Computed values

We ran PBE0-D3(BJ)/SMD//B3LYP-D4 on the aqueous cleavage of the Si-N bond of Si(OPO(OH)2)(OH)2-NHSiH3 (a cluster model of nitride in phosphoric acid) by H3PO4 (with 3 extra explicit water molecules and 1 M etchant, via an associative route) (remark: this method missed its lab check; the change with temperature is unreliable; ωB97M-V's Si-N barriers are far below those from measured etch rates) and found that its log₁₀(k_TST/s⁻¹) per bond (80 °C, [etchant] = 1 M) is 8.7 and its log₁₀(k_TST/s⁻¹) per bond (160 °C, [etchant] = 1 M) is 9.3. We ran LC-ωPBE-D3(BJ)/SMD//B3LYP-D4 on the aqueous cleavage of the Si-Si bond of Si(SiH3)(PH2)(OH)-SiH3 (a cluster model of silicon with phosphorus) by HF2⁻ (with 3 extra explicit water molecules and 1 M etchant, via an associative route) (remark: this method missed its lab check; the change with temperature is unreliable) and found that its log₁₀(k_TST/s⁻¹) per bond (80 °C, [etchant] = 1 M) is -3.0. We ran r²SCAN-D4/SMD//B3LYP-D4 on the aqueous cleavage of the Si-O bond of Si(OSi(OH)3)(OH)2-OSi(OH)3 (a cluster model of SiO2) by water (neat H₂O, associative path, 3 added explicit H₂O) (remark: this method missed its lab check; the change with temperature is unreliable) and found that its log10 of the per-bond transition state theory rate in s⁻¹ at 80 °C in pure H2O is 1.0 and its log10 of the per-bond transition state theory rate in s⁻¹ at 160 °C in pure H2O is 1.6. When Si–O bond cleavage in Si(OH)3-OZr(OH)3 (zirconium silicate cluster model) by HF in aqueous solution (with 3 extra explicit water molecules and 1 M etchant, via an associative route) is calculated with PBE0-D3(BJ)/SMD//B3LYP-D4 (remark: this method missed its lab check; the change with temperature is unreliable; the metal has fewer neighbors than in many solids, so may react far more easily than its film; the metal may hold too few waters; forms with a further bridge, which can be much lower, were left out), the log₁₀(k_TST/s⁻¹) per bond (80 °C, [etchant] = 1 M) is 2.3. We ran LC-ωPBE-D3(BJ)/SMD//B3LYP-D4 on acid hydrolysis of the Y–O bond in the Y2O3 cluster model YCl2(H2O)-OY(OH)2(H2O) by aqueous H3O⁺ (explicit solvation by 3 extra waters, 1 molar etchant, hydrolytic mechanism) (remark: this method missed its lab check; the change with temperature is unreliable; the metal has fewer neighbors than in many solids, so may react far more easily than its film; the metal may hold too few waters; ωB97M-V's barriers on metals are below measured ones; forms with a further bridge, which can be much lower, were left out) and found that its log₁₀(k_TST/s⁻¹) per bond (80 °C, [etchant] = 1 M) is 4.4 and its log₁₀(k_TST/s⁻¹) per bond (160 °C, [etchant] = 1 M) is 5.7. We ran LC-ωPBE-D3(BJ)/SMD//B3LYP-D4 on the silicon nitride wet-etch step in which aqueous H3O⁺ breaks the Si-N bond of the model cluster SiH(OH)2-NHSiH3 by acid hydrolysis (with 3 extra explicit water molecules and 1 M etchant, via an associative route) (remark: this method missed its lab check; the change with temperature is unreliable; the vibrations don't confirm a saddle; ωB97M-V's Si-N barriers are far below those from measured etch rates) and found that its log₁₀(k_TST/s⁻¹) per bond (80 °C, [etchant] = 1 M) is 4.9 and its log₁₀(k_TST/s⁻¹) per bond (160 °C, [etchant] = 1 M) is 4.6. We ran PBE0-D3(BJ)/SMD//B3LYP-D4 on the Si–C bond-breaking reaction of Si(OH)3-C(SiH3)3 (a cluster modeling SiC or SiCO) with OH⁻ in water (with 3 extra explicit water molecules and 1 M etchant, via an associative route) (remark: this method missed its lab check; the change with temperature is unreliable) and found that its log₁₀(k_TST/s⁻¹) per bond (80 °C, [etchant] = 1 M) is 2.7. When the Si–O bond-breaking step in the wet etching of SiO2 (modeled by the Si(OSiH3)2F-OSiH3 cluster) by aqueous HF with acetic acid (microsolvated by 3 additional H2O, c(preassociated etchant) = 1 mol/L, associative path) is calculated with LC-ωPBE-D3(BJ)/SMD//B3LYP-D4 (remark: this method missed its lab check; the change with temperature is unreliable), the log₁₀(k_TST/s⁻¹) per bond (80 °C, [preassociated etchant] = 1 M) is 4.0. When F⁻ attack on a SiH(GeH3)F-GeH3 cluster representing SiGe with Si–Ge bond rupture in aqueous medium (with 3 extra explicit water molecules and 1 M etchant, via an associative route) is calculated with LC-ωPBE-D3(BJ)/SMD//B3LYP-D4 (remark: this method missed its lab check; the change with temperature is unreliable; ωB97M-V's barriers for Ge and SiGe are far above those from measured etch rates), the log₁₀(k_TST/s⁻¹) per bond (80 °C, [etchant] = 1 M) is 1.8. When H2PO4⁻ attack on an Al(OH)2(H2O)-NHAl(OH)2(H2O) cluster representing AlN with Al–N bond rupture in aqueous medium (microsolvated by 3 extra waters, 1 mol/L etchant, metal binds the entering ligand first) is calculated with LC-ωPBE-D3(BJ)/SMD//B3LYP-D4 (remark: this method missed its lab check; the change with temperature is unreliable; the metal has fewer neighbors than in many solids, so may react far more easily than its film; the metal may hold too few waters; ωB97M-V's barriers on metals are below measured ones; forms with a further bridge, which can be much lower, were left out), the log₁₀(k_TST/s⁻¹) per bond (80 °C, [etchant] = 1 M) is 5.5 and the log₁₀(k_TST/s⁻¹) per bond (160 °C, [etchant] = 1 M) is 6.9. When rupture of the silicon–oxygen bond of the low-k organosilicate model compound Si(CH3)(OH)2-OSiH3 by HF in an aqueous medium (with 3 extra explicit water molecules and 1 M etchant, via an associative route) is calculated with ωB97M-V/C-PCM//B3LYP-D4 (remark: this method missed its lab check; the change with temperature is unreliable), the log₁₀(k_TST/s⁻¹) per bond (80 °C, [etchant] = 1 M) is -0.1. When the cleavage of the Si–O bond by HF in water for the Si(OSiH3)2(OH)-OSiH3 cluster model of SiO2 (with 3 extra explicit water molecules and 1 M etchant, via an associative route) is calculated with DLPNO-CCSD(T)/CBS//B3LYP-D4 plus ωB97M-V/SMD solvation (remark: this method missed its lab check; the change with temperature is unreliable), the log₁₀(k_TST/s⁻¹) per bond (80 °C, [etchant] = 1 M) is 0.4. When HF2⁻ attack on a Si(OH)3-OSi(OH)F2 cluster representing SiO2 with Si–O bond rupture in aqueous medium (with 3 extra explicit water molecules and 1 M etchant, via an associative route) is calculated with LC-ωPBE-D3(BJ)/SMD//B3LYP-D4 (remark: this method missed its lab check; the change with temperature is unreliable), the log₁₀(k_TST/s⁻¹) per bond (80 °C, [etchant] = 1 M) is 5.3. When the aqueous cleavage of the Si-O bond of Si(OSiH3)(CH3)2-OSiH3 (a cluster model of a low-k organosilicate) by H3PO4 (3 further explicit waters, etchant at 1 mol/L, direct path with no adduct) is calculated with LC-ωPBE-D3(BJ)/SMD//B3LYP-D4 (remark: this method missed its lab check; the change with temperature is unreliable), the log₁₀(k_TST/s⁻¹) per bond (80 °C, [etchant] = 1 M) is -2.4 and the log₁₀(k_TST/s⁻¹) per bond (160 °C, [etchant] = 1 M) is -1.6. We ran r²SCAN-D4/SMD//B3LYP-D4 on the aqueous cleavage of the Si-O bond of Si(OH)3-OH by F⁻ with NH4⁺ (microsolvated by 3 additional H2O, c(preassociated etchant) = 1 mol/L, associative path) (remark: this method missed its lab check; the change with temperature is unreliable) and found that its log₁₀(k_TST/s⁻¹) per bond (80 °C, [preassociated etchant] = 1 M) is 4.0. When the aqueous cleavage of the Si-B bond of Si(OH)3-BH3⁻ (a cluster model of boron-doped silicon) by HF2⁻ (direct mechanism with no adduct intermediate, 3 additional explicit waters, etchant concentration 1 mol/L) is calculated with DLPNO-CCSD(T)/CBS//B3LYP-D4 plus ωB97M-V/SMD solvation (remark: this method missed its lab check; the change with temperature is unreliable; continuum solvation is poor at so high a charge), the log₁₀(k_TST/s⁻¹) per bond (80 °C, [etchant] = 1 M) is -5.2. When acid hydrolysis of the Si–O bond in the SiO2 cluster model Si(OH)3-OSi(OH)3 by aqueous H3O⁺ (no further explicit waters, etchant at 1 mol/L, associative path) is calculated with PBE0-D3(BJ)/SMD//B3LYP-D4 (remark: this method missed its lab check; the change with temperature is unreliable; with so few waters the separated reactants lie too high, so the etchant seems too reactive), the log₁₀(k_TST/s⁻¹) per bond (80 °C, [etchant] = 1 M) is -1.5 and the log₁₀(k_TST/s⁻¹) per bond (160 °C, [etchant] = 1 M) is 1.3. When the aqueous oxidation of the Si-Si bond of Si(SiH3)F2-SiH3 (a cluster model of silicon) by ClO⁻ (3 further explicit waters, etchant at 1 mol/L, multistep oxidation) is calculated with DLPNO-CCSD(T)/CBS//B3LYP-D4 plus ωB97M-V/SMD solvation (remark: this method missed its lab check; the change with temperature is unreliable; rough, as its top isn't a saddle), the log₁₀(k_TST/s⁻¹) per bond (80 °C, [etchant] = 1 M) is 5.2. We ran r²SCAN-D4/SMD//B3LYP-D4 on the aqueous oxidation of the Si-Si bond of Si(AsH2)(SiH3)(OH)-SiH3 (a cluster model of silicon with arsenic) by HO2⁻ (multistep oxidation in 1 M etchant with 3 extra explicit solvent waters) (remark: this method missed its lab check; the change with temperature is unreliable) and found that its log₁₀(k_TST/s⁻¹) per bond (80 °C, [etchant] = 1 M) is 7.3. We ran LC-ωPBE-D3(BJ)/SMD//B3LYP-D4 on the rupture of the Si–N bond of Si(NH2)3-N(SiH3)2 (a model cluster for silicon nitride) by a water molecule with the aid of ethane-1,2-diamine in aqueous solution (with 3 extra explicit water molecules and 1 M etchant, via an associative route) (remark: this method missed its lab check; the change with temperature is unreliable; probably overstates the barrier, as another protonated group would leave first; ωB97M-V's Si-N barriers are far below those from measured etch rates) and found that its log₁₀(k_TST/s⁻¹) per bond (80 °C, [etchant] = 1 M) is -1.1. We ran ωB97M-V/C-PCM//B3LYP-D4 on the aqueous cleavage of the Al-O bond of Al(OH)2(H2O)-OSi(OH)3 (a cluster model of a silicate of Al) by water (helped by NH3) (3 further explicit waters, etchant at 1 mol/L, hydrolysis) (remark: this method missed its lab check; the change with temperature is unreliable; the metal has fewer neighbors than in many solids, so may react far more easily than its film; the metal may hold too few waters; ωB97M-V's barriers on metals are below measured ones; forms with a further bridge, which can be much lower, were left out) and found that its log₁₀(k_TST/s⁻¹) per bond (80 °C, [etchant] = 1 M) is 0.0. When the aqueous cleavage of the Zr-O bond of Zr(OH)3-OSi(OH)3 (a cluster model of a silicate of Zr) by water (+3 explicit H2O, pure H2O, hydrolysis) is calculated with r²SCAN-D4/SMD//B3LYP-D4 (remark: this method missed its lab check; the change with temperature is unreliable; the metal has fewer neighbors than in many solids, so may react far more easily than its film; the metal may hold too few waters; ωB97M-V's barriers on metals are below measured ones; forms with a further bridge, which can be much lower, were left out), the log10 of the per-bond transition state theory rate in s⁻¹ at 80 °C in pure H2O is 5.8 and the log10 of the per-bond transition state theory rate in s⁻¹ at 160 °C in pure H2O is 6.9. We ran r²SCAN-D4/SMD//B3LYP-D4 on acid hydrolysis of the Ga–As bond in the GaAs cluster model Ga(OH)2(H2O)-AsH2 by aqueous H3O⁺ (explicit solvation by 6 extra waters, 1 molar etchant, hydrolytic mechanism) (remark: this method missed its lab check; the change with temperature is unreliable; the metal has fewer neighbors than in many solids, so may react far more easily than its film; the metal may hold too few waters; ωB97M-V's barriers on metals are below measured ones) and found that its log₁₀(k_TST/s⁻¹) per bond (80 °C, [etchant] = 1 M) is 3.0 and its log₁₀(k_TST/s⁻¹) per bond (160 °C, [etchant] = 1 M) is 4.7. We ran ωB97M-V/C-PCM//B3LYP-D4 on the attack of aqueous HF2⁻ on SiGe beneath its native oxide (modeled by the Si(OSiH3)3-GeH3 cluster) with rupture of the Si–Ge bond (with 3 extra explicit water molecules and 1 M etchant, via an associative route) (remark: this method missed its lab check; the change with temperature is unreliable; B3LYP-D4 and ωB97M-V disagree, so the saddle may be misplaced; ωB97M-V's barriers for Ge and SiGe are far above those from measured etch rates) and found that its log₁₀(k_TST/s⁻¹) per bond (80 °C, [etchant] = 1 M) is 1.7. When the aqueous cleavage of the Si-Si bond of Si(SiH3)(CH3)(OH)-SiH3 (a cluster model of silicon with carbon) by HF2⁻ (with 3 extra explicit water molecules and 1 M etchant, via an associative route) is calculated with PBE0-D3(BJ)/SMD//B3LYP-D4 (remark: this method missed its lab check; the change with temperature is unreliable), the log₁₀(k_TST/s⁻¹) per bond (80 °C, [etchant] = 1 M) is 0.9. When the aqueous cleavage of the Zn-O bond of Zn(OH)(H2O)2-OGa(OH)2(H2O) (a cluster model of an oxide of In, Ga, Zn or Sn, such as IGZO or ITO) by oxalic acid (microsolvated by 3 extra waters, 1 mol/L etchant, metal binds the entering ligand first) is calculated with LC-ωPBE-D3(BJ)/SMD//B3LYP-D4 (remark: this method missed its lab check; the change with temperature is unreliable; the metal has fewer neighbors than in many solids, so may react far more easily than its film; the metal may hold too few waters; ωB97M-V's barriers on metals are below measured ones; forms with a further bridge, which can be much lower, were left out), the log₁₀(k_TST/s⁻¹) per bond (80 °C, [etchant] = 1 M) is 8.8. We ran r²SCAN-D4/SMD//B3LYP-D4 on the wet chemical oxidation of the Si-Si bond of SiH(SiH3)2-SiH3 (Si cluster model) with aqueous HOCl (single-step oxidation in 1 M etchant, 3 extra water molecules treated explicitly) (remark: this method missed its lab check; the change with temperature is unreliable) and found that its log₁₀(k_TST/s⁻¹) per bond (80 °C, [etchant] = 1 M) is 1.4. When the aqueous cleavage of the Si-Si bond of Si(OSiH3)(SiH3)(OH)-SiH3 (a cluster model of silicon with oxygen) by HF (with 3 extra explicit water molecules and 1 M etchant, via an associative route) is calculated with r²SCAN-D4/SMD//B3LYP-D4 (remark: this method missed its lab check; the change with temperature is unreliable), the log₁₀(k_TST/s⁻¹) per bond (80 °C, [etchant] = 1 M) is 0.7. We ran PBE0-D3(BJ)/SMD//B3LYP-D4 on Si-Si bond cleavage in Si(OH)3-SiH3 (a cluster model of silicon) by HF in aqueous solution (with 6 extra explicit water molecules and 1 M etchant, via an associative route) (remark: this method missed its lab check; the change with temperature is unreliable) and found that its log₁₀(k_TST/s⁻¹) per bond (80 °C, [etchant] = 1 M) is 0.2. We ran DLPNO-CCSD(T)/CBS//B3LYP-D4 plus ωB97M-V/SMD solvation on the aqueous cleavage of the Si-C bond of Si(OH)3-CH2NH2 (a cluster model of a low-k film, as made or after a plasma) by water (neat H₂O, associative path, 3 added explicit H₂O) (remark: this method missed its lab check; the change with temperature is unreliable) and found that its log10 of the per-bond transition state theory rate in s⁻¹ at 80 °C in pure H2O is -4.0 and its log10 of the per-bond transition state theory rate in s⁻¹ at 160 °C in pure H2O is -2.5. We ran LC-ωPBE-D3(BJ)/SMD//B3LYP-D4 on the aqueous cleavage of the In-N bond of [In(OH)3-NH2]⁻ (a cluster model of InN in an alkali) by water (3 further explicit waters, in pure water, hydrolysis) (remark: this method missed its lab check; the change with temperature is unreliable; the metal has fewer neighbors than in many solids, so may react far more easily than its film; the metal may hold too few waters; ωB97M-V's barriers on metals are below measured ones) and found that its log10 of the per-bond transition state theory rate in s⁻¹ at 80 °C in pure H2O is 8.7 and its log10 of the per-bond transition state theory rate in s⁻¹ at 160 °C in pure H2O is 9.6. When the aqueous cleavage of the Ti-N bond of Ti(OH)3-NHTi(OH)3 (a cluster model of the oxidised surface of a nitride of Ti) by two HF (3 further explicit waters, etchant at 1 mol/L, its parts already together, a path on which the metal first binds the new group) is calculated with LC-ωPBE-D3(BJ)/SMD//B3LYP-D4 (remark: this method missed its lab check; the change with temperature is unreliable; rough, as its top isn't a saddle; the metal has fewer neighbors than in many solids, so may react far more easily than its film; the metal may hold too few waters; ωB97M-V's barriers on metals are below measured ones; forms with a further bridge, which can be much lower, were left out), the log₁₀(k_TST/s⁻¹) per bond (80 °C, [preassociated etchant] = 1 M) is 6.3.